DFT results

bare Cu(111), surface Cu atom (bonded to 9 Cu, and to C of the adsorbate; 0.1 Å above the adsorbate-free surface's top heavy atom) beside intact adsorbed hexafluoroacetylacetone (enol), coverage 1.14 per nm² by RPBE ΔSCF on r²SCAN+rVV10 geometries (remark: its lab check passed, but had no case like this) → Cu 2p3/2 BE (vs. E_F, one-point calibration to experiment) 932.84 eV, XPS chemical shift of Cu 2p3/2 from the substrate component 0.03 eV